Computed values

[optB88-vdW//rev-vdW-DF2] bond scission of adsorbed SiCl4 that gives SiCl3* and Cl* on rhodium (211) (remark: not checked against measurements): reaction energy (each species adsorbed separately) = -2.01 eV
[optB88-vdW//rev-vdW-DF2] bond scission of adsorbed COOH that gives COH* and O* on copper (111) (remark: not checked against measurements): reaction energy (each species adsorbed separately) = 1.38 eV
[RPBE//r2SCAN+rVV10] hydrogen-passivated germanium (110) surface outside the reaction site, reaction SiH2(g) → SiH2* (addition to dangling bonds; the Si atom bridges the two sites) at two bonded surface atoms (bare Ge and bare Ge), surface cell area 1.36 nm² (remark: not checked against measurements; a structure isn't fully relaxed): reaction energy (from the separated reactants to the product) = -1.93 eV
[optB88-vdW//rev-vdW-DF2] the reaction Rh(acac)2* → Rh(CH3C(O)CHC(CH2)O)(acac)* + H* on Si-terminated MnP-type RhSi(011) (axes b < a < c), acac: acetylacetonate (remark: this method puts whole depositions too far uphill): reaction energy (each species adsorbed separately) = 0.28 eV
[RPBE//rev-vdW-DF2] reaction Ru(acac)2(CO)* → Ru(acac)(CO)* + acac* on Ru(10-15), acac: acetylacetonate (remark: this method puts whole depositions too far uphill): reaction energy (each species adsorbed separately) = -1.09 eV
[RPBE//rev-vdW-DF2] Ti(NH3)Cl2* fragmentation step giving TiCl2* + NH3* on a TiN(100) slab with an N/Ti mixed termination (remark: this method puts whole depositions too far uphill): reaction energy (each species adsorbed separately) = 0.16 eV
[RPBE//rev-vdW-DF2] RuI2* → RuI* + I* step on ruthenium/silicon-terminated CsCl-type RuSi(110) (remark: this method puts whole depositions too far uphill): reaction energy (each species adsorbed separately) = 0.47 eV
[rev-vdW-DF2//r2SCAN+rVV10] bare molybdenum(110), reaction MoO2Cl2 → MoO2Cl2* (between the inhibitors) at a full inhibitor layer of butylamine (bound by BuNH2 → C4H10N* + ½ H2; 5.9 per nm²), 1.54 nm² surface unit cell (remark: not checked against measurements; the inhibitors move aside, over an unknown barrier): reaction energy (from the separated reactants to the adsorbed products) = -2.25 eV
[rev-vdW-DF2//r2SCAN+rVV10] amorphous SiO2 film surface with an areal OH density of 4.1/nm², reaction CH3O3S* + H* → MeSO3H at a full inhibitor layer of methanesulfonic acid (bound by MeSO3H + OH* → CH3SO3* + H2O; 3.4 per nm²), 1.45 nm² surface unit cell (remark: r2SCAN+rVV10 missed its lab check on layers' densities and losses; one patch of a glass that a learned potential made; the slab has a lower form): reaction energy (to the separated products) = 1.83 eV
[rev-vdW-DF2] reaction Co(EtCp)2* → Co(cyclo[C(CHCH3)CHCHCHCH])(EtCp)* + H* on Si-terminated CoSi2(111) (remark: this method puts whole depositions too far uphill): reaction energy (each species adsorbed separately) = 0.01 eV
[RPBE//r2SCAN+rVV10] β-Si3N4(0001) with 6.0 × 10^14 cm⁻² NH2 and 6.0 × 10^14 cm⁻² NH, etch step (*N)2SiF2 + NH3(g) → (*N)SiF2(NH2) + *NH (NH3 breaking the Si-N back bond; once the site has reacted with 1 HF; the site also has a dative bond to *NH2), surface unit cell of 1.50 nm² (remark: not checked against measurements; other bonds change too): reaction energy (from the separated reactants to the product) = -0.28 eV, reaction energy (from the separated reactants to the product, at the best site found) = -0.36 eV
[rev-vdW-DF2//r2SCAN+rVV10] H-covered Si(001)-(2×1) with unrebonded SB step edges, apart from the reacting sites, reaction GeCl2(g) → GeCl2* (addition to dangling bonds; the Ge atom bridges the two sites) at two neighbouring atoms of a step's edge (bare Si and bare Si), surface cell area 4.73 nm² (remark: not checked against measurements): reaction energy (from the separated reactants to the product) = -1.66 eV
[optB88-vdW//r2SCAN+rVV10] AlN(0001) with 3/4 ML NH2 and 1/4 ML NH3 on the top-layer Al atoms, reaction N-H* + HfCp2Cl2 → N-Hf(C5H5)2Cl* + HCl (HfCp2Cl2 = dichlorobis(cyclopentadienyl)hafnium), 1.00 nm² surface unit cell (remark: not checked against measurements; crowded by its periodic images; the polar slab has an unscreened field): reaction energy (from the separated reactants to the separated products) = 1.30 eV
[r2SCAN+rVV10//rev-vdW-DF2] Si2H6* → SiH3SiH2* + H* on the Si/Ti-terminated C54-TiSi2(131) surface (lattice parameters a < b < c) (remark: not checked against measurements; an adsorbate has partly split): reaction energy (each species adsorbed separately) = -0.69 eV
[optB88-vdW//rev-vdW-DF2] the reaction H2O* → OH* + H* on Sc/Si-terminated ScSi(010) (axes c < a < b) (remark: not checked against measurements): reaction energy (each species adsorbed separately) = -1.47 eV
[r2SCAN+rVV10//rev-vdW-DF2] bond scission of adsorbed N2H4 that gives NH2NH* and H* on iridium (111) (remark: not checked against measurements): reaction energy (each species adsorbed separately) = -0.40 eV